DFT results

ZrPdAuAl (P63mc) by DFT (r2SCAN) → mean imaginary part of the interband dielectric function from 800 to 2500 nm 23
Tc₂As₃ (P1̄) by DFT (r2SCAN) → mean imaginary part of the interband dielectric function from 800 to 2500 nm 22
Ta₄InC₂As (P6̄m2) by DFT (r2SCAN) → mean imaginary part of the interband dielectric function from 800 to 2500 nm 29
LaIr₂B₂C (I4/mmm) by DFT (r2SCAN) → mean imaginary part of the interband dielectric function from 800 to 2500 nm 24
Au₄Zn (I4/m) by DFT (r2SCAN) → mean imaginary part of the interband dielectric function from 800 to 2500 nm 15
PdPt2Cu5 (I4/mmm) by DFT (r2SCAN) → mean imaginary part of the interband dielectric function from 800 to 2500 nm 36
La₂Au₃Al₄Sb (P4̄m2) by DFT (r2SCAN) → mean imaginary part of the interband dielectric function from 800 to 2500 nm 31
IrGa2Sn (Cmcm) by DFT (r2SCAN) → mean imaginary part of the interband dielectric function from 800 to 2500 nm 30
LaHgGe (C2/m) by DFT (r2SCAN) → mean imaginary part of the interband dielectric function from 800 to 2500 nm 31
LaCo₄Ge₆ (I4̄2m) by DFT (r2SCAN) → mean imaginary part of the interband dielectric function from 800 to 2500 nm 15
Zr4GaGe3 (Pm) by DFT (r2SCAN) → mean imaginary part of the interband dielectric function from 800 to 2500 nm 29
HfTi₃Ru₂ (P4/mmm) by DFT (r2SCAN) → mean imaginary part of the interband dielectric function from 800 to 2500 nm 37
Pt2RhSi (Fmmm) by DFT (r2SCAN) → mean imaginary part of the interband dielectric function from 800 to 2500 nm 40
Bi₂In₂Se₅ (P3̄m1) by r2SCAN+rVV10 → mean imaginary part of the interband dielectric function from 800 to 2500 nm 14
Sc₂SbSe (P6̄m2) by DFT (r2SCAN) → mean imaginary part of the interband dielectric function from 800 to 2500 nm 8.6
Ta4Ir5 (I4/mmm) by DFT (r2SCAN) → mean imaginary part of the interband dielectric function from 800 to 2500 nm 27